{"compound": "TS1 for Y-O cleavage of YF2(H2O)-OY(OH)2(H2O) (Y2O3 cluster model) by HF + H3O⁺ in aqueous solution", "system": "3 further explicit waters, etchant at 1 mol/L, its parts already together, a path on which the metal first binds the new group; at this point: Y-F forms", "method": "B3LYP-D4/C-PCM", "Y–O_LG distance (LG: leaving group) [angstrom]": 2.302, "imaginary-mode frequency νi (magnitude) [cm^-1]": 106, "bond-forming Y–F distance [angstrom]": 2.914, "angle between the incoming and leaving groups at the reaction center [deg]": 77}
{"compound": "first transition state in the aqueous cleavage of the Y-O bond of Y(OH)2(H2O)-OSi(OH)3 (a cluster model of a silicate of Y) by F⁻", "system": "3 further explicit waters, etchant at 1 mol/L, a path on which the metal first binds the new group; at this point: Y-F forms", "method": "B3LYP-D4/C-PCM", "Y–O_LG distance (LG: leaving group) [angstrom]": 2.214, "imaginary-mode frequency νi (magnitude) [cm^-1]": 76, "bond-forming Y–F distance [angstrom]": 3.020, "angle between the incoming and leaving groups at the reaction center [deg]": 75}